DFT results

| crystal | symmetry | system | functional | remark | result | experiment |
|---|---|---|---|---|---|---|
| D03 Cu3Al | - | -0.5% strain applied along the [111] axis | r²SCAN | - | a-axis lattice constant 5.778 Å; ρ 7.493 g/cm^3; average nearest-neighbor distance ⟨d_NN⟩ 2.492 Å; min. Cu–1NN distance 2.492 Å; longest Cu bond length in the first coordination shell 2.505 Å; mean transverse strain ε_trans 0.081 % | unstrained Cu3Al (DO_3, Fm-3m): a = 5.84 Å |
| SrCaAs4 | C2/m, #12 | - | HSE | - | bulk modulus B_0 49 GPa | - |
| AuAg2Te2 | C2/m, #12 | - | r²SCAN | - | density of states within about 0.2 eV of the Fermi energy 0.233 states/eV per atom | - |
| NbW3S4Te4 | Pm, #6 | - | SOGGA | doubtful: it includes the strain energy of another functional's geometry | enthalpy of formation -0.54 eV atom⁻¹ | - |
| HfTiO4 | P-421m, #113 | +1.6% (001) biaxial strain | GGA-PBEsol | doubtful | min. optical phonon freq. at Γ (imag. as negative) -55.82 1/cm | - |
| Ge3Si4C3 | R3m, #160 | - | TM | - | density of states within about 0.2 eV of the Fermi energy 0.153 states/eV per atom | - |
| BiAs2InSe2Te4 | Pm, #6 | -3% (001) biaxial strain | r²SCAN+rVV10 | - | atomic volume 28.5 Å3/atom | - |
| Pd3Mg | I4/mmm, #139 | - | GGA-PBEsol | - | atomic volume 14.9 Å3/atom | - |
| Ti3Sn | Pm-3m, #221 | -1.6% (001) biaxial strain | r²SCAN | - | Fermi-surface average of v_F 1.937 10⁵ m/s; elastic strain energy 3.168 meV atom⁻¹; ⟨σ_∥⟩ (tension positive) -1.546 GPa | - |
| Ti5Pt3Ni2Ge5 | C2, #5 | 15 GPa | HSE | - | theoretical energy gap 1.12 eV | - |
| Hf2SnSiO8 | P2/m, #10 | - | r²SCAN | - | atomic volume 11.2 Å3/atom | - |
| Mo4WAl | C2/m, #12 | - | GGA-PBEsol | - | theoretical energy gap 0.00 eV | - |
| Sb2Te3 | Fdd2, #43 | - | PET-OMat-S (machine-learned potential) | doubtful: it relaxed to a cell whose proportions differ from the given one's by over 8% | enthalpy of formation -0.05 eV atom⁻¹ | Sb2Te3 (trigonal, R-3m): formation enthalpy -57 kJ/mol |
| InF3 | R-3c | -2% biaxial strain in the (0001) plane | r²SCAN | doubtful: the pseudopotential, basis or grid may have caused an error | elastic strain energy 1.832 meV atom⁻¹; ⟨σ_∥⟩ (tension positive) -0.518 GPa | - |
| Mn2IrCo2PdGa2 | P-4m2 | - | r²SCAN | - | magnetic moment per atom 1.19 μ_B/atom | - |
| Rh7Zn | Fm-3m, #225 | - | r²SCAN | - | ρ 11.93 g/cm^3; average nearest-neighbor distance ⟨d_NN⟩ 2.684 Å; a-axis lattice constant 7.591 Å; ⟨d⟩ from the Zn site to its 12 NNs 2.684 Å | - |
| HfZrTi2Pd4Cu4In4 | I-42m, #121 | in the HfZrTi2Pd4Cu4Al4 lattice | r²SCAN | - | density of states within about 0.4 eV of the Fermi energy 0.398 states/eV per atom | - |
| Pb2FeSbO6 | Fm-3m, #225 | - | HSE | not the ground state; doubtful: it includes the strain energy of another functional's geometry | enthalpy of formation -1.36 eV atom⁻¹ | - |
| TePCl | P3m1, #156 | - | PBEsol+D3 | - | enthalpy of formation -0.37 eV atom⁻¹ | - |
| VOBr2 | Immm, #71 | nonmagnetic calculation | rev-vdW-DF2 | - | atomic volume 20.2 Å3/atom | - |
| Sc3Au2Zn2Ge2 | Cm, #8 | - | GGA-PBEsol | - | atomic volume 17.5 Å3/atom | - |
| Ti8C2N3 | C2/m | at 12 GPa | LDA | - | density of states within about 0.4 eV of the Fermi energy 0.493 states/eV per atom | - |
| HfSn2S6 | - | isolated sheet, biaxial in-plane strain ε = +2.4% | PET-OMat-S (machine-learned potential) | - | elastic strain energy 11.00 meV atom⁻¹; average in-plane stress (tensile positive) 1.775 N/m | - |
| Hf5C4O | R-3m, #166 | - | HISS | - | atomic volume 12.3 Å3/atom | - |
| ScGa2Al4P7 | Imm2, #44 | - | GW (G0W0 from HSE06) | - | theoretical lowest direct bandgap 2.225 eV | - |
| Mo3IrPtAl3 | P3 | P3 order with 58% unlike pairs | MACE-MPA-0 (machine-learned potential) | - | atomic volume 15.0 Å3/atom | - |
| delafossite ScCuO2 | R-3m, #166 | +1.5% (0001) biaxial strain | AM05 | - | m_e* 0.72 m₀ | - |
| α-Fe2O3 | R-3c | +1.12% shear strain between [11-20] and [0001] | HSE | - | magnetic moment per atom 2.00 μ_B/atom | unstrained Fe2O3 (α (hematite), R-3c): saturation moment per atom 0.002 μB (in a saturating field, along perpendicular to [111], weak ferromagnetic moment of canted antiferromagnet) |
| CaMgPH | R-3m, #166 | - | r²SCAN | - | bulk modulus B_0 55 GPa | - |
| SrO6Br2 | C2/c, #15 | in the BaO6Br2 lattice | r²SCAN | - | transverse elastic wave velocity in the polycrystal 1.827 km/s; Debye temperature Θ_D from the average sound velocity 228.6 K | - |
| Ti5Fe4Au | P4/mmm, #123 | - | optB88-vdW | - | enthalpy of formation -0.44 eV atom⁻¹ | - |
| Mg5Zr3 | I4/mmm, #139 | -1.5% (001) biaxial strain | MS-PBEl | - | atomic volume 22.2 Å3/atom | - |